We ran MACE-MPA-0 (machine-learned potential) on AuCo2Cu3Sn6 (P312) and found that its compression modulus is 82 GPa.

When SiTi (Cmmm) is calculated with PBEsol, the compression modulus is 144 GPa.

We ran GFN1-xTB (tight binding) on Ge3Sn5 (P-43m) and found that its compression modulus is 63 GPa.

When CdTe2Zn (P3m1) is calculated with PET-OMat-S (machine-learned potential), the compression modulus is 37 GPa.

When AsClTi (P3m1) is calculated with PBE+D3(BJ), the compression modulus is 35 GPa.

When PtTh (Cmcm) is calculated with r2SCAN, the compression modulus is 130 GPa.

We ran PET-MAD-S 1.6 (machine-learned potential) on C4Hf2NbTa (Imma) (ordered Imma structure with 62% unlike-atom pairs) and found that its compression modulus is 248 GPa.

We ran MACE-MPA-0 (machine-learned potential) on HfLa2O6Pb (P2_1/c) and found that its compression modulus is 116 GPa.

We ran rVV10 on GeSnTe2 (Pmc2_1) and found that its compression modulus is 24 GPa.

We ran Stillinger-Weber (force field) on Zn4SSe2Te (Cm) and found that its compression modulus is 80 GPa.

We ran PBEsol on Au3Sn (I4/mmm) and found that its compression modulus is 128 GPa.

We ran rev-vdW-DF2 on PbTiBr6 (P312) and found that its compression modulus is 11 GPa.

When rocksalt NTi (Fm-3m) (pressurized to 10 GPa) is calculated with PBE, the compression modulus is 320 GPa. Measurements on NTi (rock-salt, Fm-3m) at ambient pressure find a bulk modulus of 318 GPa.

When O4SiTi (F-43m) (relaxed from F-43m) is calculated with PBEsol, the compression modulus is 116 GPa.

When Al3As2P (P3m1) is calculated with PBEsol, the compression modulus is 77 GPa.

When BaGeHfO6Sr (F-43m) is calculated with MACE-MPA-0 (machine-learned potential), the compression modulus is 159 GPa.

When HfS6SnZr (P3m1) is calculated with SevenNet-0 (machine-learned potential), the compression modulus is 89 GPa.

We ran PET-MAD-S 1.6 (machine-learned potential) on CGeSn2 (P-4m2) and found that its compression modulus is 80 GPa.

When S5Ta2 (C2/m) is calculated with PET-OMAD-S (machine-learned potential) (remark: doubtful: it relaxed to a cell whose proportions differ from the given one's by over 8%), the compression modulus is 73 GPa.

When Ni2Si (Fm-3m) is calculated with MACE-MPA-0 (machine-learned potential), the compression modulus is 156 GPa. When Ni2Si (Pbnm, Pnma) is measured, the bulk modulus is 147 GPa (third-order Birch-Murnaghan fit to 75 GPa, X-ray diffraction).

We ran AM05 on wurtzite InSb and found that its compression modulus is 41 GPa. Experimentally, InSb (F-43m) has a bulk modulus of 46.5 GPa (300 K, from single-crystal elastic constants).

We ran PBE+D3 on LiSbS2 (R-3m) and found that its compression modulus is 48 GPa.

We ran PET-OMAD-S (machine-learned potential) on Mo3N4W (C2/m) and found that its compression modulus is 348 GPa.

When Pt (Fm-3m) is calculated with PET-OMat-S (machine-learned potential), the compression modulus is 250 GPa. In the lab, it shows a bulk modulus of 278.3 GPa (fcc).

We ran GFN1-xTB (tight binding) on ZB AsGa and found that its compression modulus is 56 GPa. Experiment gives AsGa (F-43m) a bulk modulus of 76 GPa (polycrystal, 298 K).

We ran PBEsol on Hf3O8Zr (Cmmm) and found that its compression modulus is 219 GPa.

When ZrNbNi2Si4 (Pmmm) is calculated with PET-OMat-S (machine-learned potential), the compression modulus is 144 GPa.

When CdHgSSe (Pmm2) is calculated with PBE, the compression modulus is 47 GPa.

We ran LDA on rocksalt MgS (Fm-3m) and found that its compression modulus is 78 GPa. Experimentally, it has a bulk modulus of 78.9 GPa.

We ran PET-MAD-S 1.6 (machine-learned potential) on CsF2K (P4/mmm) and found that its compression modulus is 25 GPa.

When B2NP (P-4m2) is calculated with PBE, the compression modulus is 221 GPa.

When HfO6SnSr2 (P4/mmm) (pressurized to 6 GPa) is calculated with PET-OMat-S (machine-learned potential), the compression modulus is 181 GPa.